Calculated properties

## SiO2(101) (α-cristobalite, 4.9 F nm⁻²), O atom (bonded to C and Al, and to Si of the surface) of intact adsorbed AlMe2(OiPr), adsorbate coverage of 0.61 per nm²
r2SCAN ΔSCF on r2SCAN+rVV10 geometries results
remark: its lab check passed, but had no case like this
O 1s binding energy (referenced to the vacuum level of the adsorbate-free surface, calibrated to one measured line): 539.55 eV
EB(O 1s) − EB(substrate O 1s): 0.57 eV
initial-state contribution to the O 1s core-level shift relative to the substrate peak: 0.76 eV
final-state term of ΔEB(O 1s) relative to the substrate peak: -0.19 eV

## m-ZrO2, vanadium substituting for Zr, charge +2, spin 1/2, about C1 symmetry, nucleus: O with 3 Zr at 2.05 to 2.16 Å, 2.61 Å from the atom with the most spin
HSE06 hybrid DFT results
remark: a lower, rearranged state exists
isotropic hyperfine interaction with the oxygen-17 nucleus: -12.4 MHz
A_dip(¹⁷O) (A∥ = A_iso + 2A_dip): -13.6 MHz
CQ(¹⁷O): -0.72 MHz
quadrupolar asymmetry parameter ηQ: 0.72
site spin magnetisation (Voronoi-cell integration): 0.079 electrons
s-projected spin magnetization within the atom's PAW sphere: 0.002 electrons

## reaction Cu(P(CH3)3)(acac)* → Cu(acac)* + P(CH3)3* on Al-terminated θ-CuAl2(001) precovered with 5.5 C2H5 per nm², 1.83 nm² cell, acac: acetylacetonate
rev-vdW-DF2 results
remark: the surface itself rearranges; the layer rearranges into a higher form than its reference, and a lower one may exist; a lower path, on which other bonds change too, may exist
transition-state Cu–P bond length for the bond being broken: 3.08 Å
imaginary frequency of the transition state (magnitude, rigid slab): 50 cm⁻¹
net Bader charge on the adsorbate in the activated complex: -2.81 e
ZPVE correction to the forward barrier height: 0.03 eV

## uncovered (0001) face of ruthenium, band of the Mo-F stretch of F bonded to Mo and Ru (mixed with the skeletal bend at Mo bonded to five F and three Ru; skeletal bend at Ru bonded to F and 9 Ru; the lower in wavenumber of 2 such; one mode per cell) at the reacting site after the step MoF6 → MoF5* + F*, cell area 1.0 nm²
r2SCAN+rVV10 results
remark: such values missed their lab check in r2SCAN+rVV10; the product may have lower forms
wave number (harmonic): 392 cm⁻¹

## an extra Y atom in amorphous W2C, relaxed from the largest voids, mean over sites
r2SCAN meta-GGA results
remark: this method missed its lab check; a learned potential made the glass; other atoms move most in some hops; single hops understate the barrier to diffusion
lowest single-hop migration barrier: 3.14 eV
E_sol at the TS of the minimum-barrier hop (vs. bulk Y): 3.43 eV

## bare Ta(110), C atom (in C2H6Ga; bonded to 3 H and Ga) of the adsorbed product of the step GaMe3 → GaMe2* + Me*, coverage 0.81 per nm²
r2SCAN ΔSCF on r2SCAN+rVV10 geometries results
remark: not checked against measurements; the product may have lower forms
ΔBE(C 1s) vs. C bonded to 3 H and Ga in GaMe3(g) (adsorbate-free surface work function added): -1.15 eV
initial-state part of the C 1s shift (relative to C bonded to 3 H and Ga in gaseous GaMe3, after adding the adsorbate-free surface's work function): 1.01 eV
final-state (screening) part of the C 1s shift (relative to C bonded to 3 H and Ga in gaseous GaMe3, after adding the adsorbate-free surface's work function): -2.16 eV

## reaction NiCp(NO)(g) + HCHO(g) → Ni(s) + 5/2 C2H2(g) + CO(g) + H2(g) + NO(g)
rev-vdW-DF2 results
remark: this method missed its lab check, putting depositions too far uphill
electronic energy of reaction: 6.70 eV
reaction free energy ΔG(T = 200 °C, pi = 1 bar for each gas): 3.67 eV
reaction free energy ΔG(T = 300 °C, pi = 1 bar for each gas): 3.13 eV
reaction free energy ΔG(T = 400 °C, pi = 1 bar for each gas): 2.58 eV

## C2H6 on the Al-terminated (10-11) surface of Ni2Al3
rev-vdW-DF2 results
change in zero-point energy upon adsorption: 0 eV
Bader charge on the adsorbate (net): -0.06 e
ΔΦ_ads at an area of 1.21 nm² per adsorbate: -0.13 eV
maximum harmonic vibrational wavenumber of the adsorbate: 3011 cm⁻¹

## initial intermediate in aqueous-phase Si–O bond breaking by HF2⁻ in the Si(OSiH3)(OH)2–OSiH3 cluster model of SiO2, 4 further explicit waters, etchant at 1 mol/L, associative path; at this point: adduct
B3LYP-D4/C-PCM results
silicon–oxygen separation along the bond to the leaving group: 1.733 Å
Si-F bond length (entering group): 1.795 Å
∠(new ligand–central atom–leaving group): 178 deg

## gas-phase oxygen atom transfer reaction IrH(PF3)3 + N2O → IrH(O)(PF3)3 + N2
r2SCAN-D4//ωB97X-D3(BJ) results
remark: the same calculation in ωB97M-V missed its lab check on activation energies; strong spin-orbit coupling is left out; a far lower saddle may exist
enthalpy of the transition state at 298 K relative to the separated reactants for step 2 of 2 on the triplet pathway: 150.8 kJ/mol

## monoclinic HfO2 (space group P21/c), Nb substituting for Hf next to Sn substituting for Hf, charge 0, spin 1/2, about C1 symmetry, nucleus: O with 1 Nb at 2.16 Å and 3 Hf at 2.16 to 2.26 Å, 2.16 Å from the atom with the most spin
HSE06 hybrid DFT results
¹⁷O principal hyperfine coupling constant (smallest in magnitude): 4.61 MHz
oxygen-17 hyperfine interaction tensor eigenvalue with the middle absolute value: 5.49 MHz
¹⁷O principal hyperfine coupling constant (largest in magnitude): -7.98 MHz
core contribution to the ¹⁷O Fermi contact term: 2.11 MHz

## GaAs(001)-β2(2×4), clean, reaction Zn(C2H5)2(g) → ZnC2H5* + C2H5* (dissociative adsorption) at the two atoms of one dimer (bare As and bare As), topmost dimer, cell area 2.55 nm²
rev-vdW-DF2//r2SCAN+rVV10 results
remark: r2SCAN+rVV10 missed its lab check on barriers
forward reaction barrier from the adsorbed state: 1.22 eV
energy of the transition state above the separated reactants: 0.69 eV
activation energy for the back reaction: 1.68 eV
overall activation energy, largest rise from any state to a later one: 1.22 eV

## decomposition of surface-bound CH3CH2I to surface-bound C2H5 and I on Mo(110) already carrying 5.3 I adatoms per nm², surface cell area 1.12 nm²
harmonic transition-state theory on r2SCAN+rVV10//rev-vdW-DF2 results
remark: the same calculation in rev-vdW-DF2 missed its lab check on clean surfaces' barriers
log10 of the forward rate constant in s⁻¹ at 200 °C: 5.6
log10 of the forward rate constant in s⁻¹ at 300 °C: 6.9
log10 of the forward rate constant in s⁻¹ at 400 °C: 7.8

## hydroxyl-covered (0001) face of alpha-Al2O3 with 15.3 bridged OH groups/nm², band of the Al-O stretch of OH bonded to two Al and Ru (one mode per cell) at the reacting site after the step O-H* + RuCp2 → O-Ru(C5H5)* + CpH, cell area 1.4 nm²
rev-vdW-DF2 results
remark: such values missed their lab check in r2SCAN+rVV10; the product may have lower forms; less sure, as it couples to atoms that were held
wave number (harmonic): 648 cm⁻¹

## a-InGaZnO4 terminated by OH at an areal density of 6.9 nm⁻², loss peak (mostly the O-H stretch of OH bonded to Ga) in the infrared difference spectrum (after less before, reacting groups only, field normal to the surface, 20 cm-1 line width) of the step O-SnMe3* + H2O → O-SnMe2(OH)* + CH4 (earlier: SnMe4 binds at O-H and loses Me as CH4), cell area 1.2 nm²
r2SCAN+rVV10 results
remark: not checked against measurements; one small patch, and a learned potential made the glass; the product may have lower forms
infrared (IR) absorption intensity lost per simulation cell, as for one line of the same height: 5.6 km/mol

## TS of the oxidative addition Ru(PF3)4(g) + CH4(g) → RuH(CH3)(PF3)4(g), singlet pathway
ωB97X-D3(BJ) results
absolute value of the imaginary frequency: 987 cm⁻¹
sum of Hirshfeld charges on the atoms of the first reactant: 0.03 e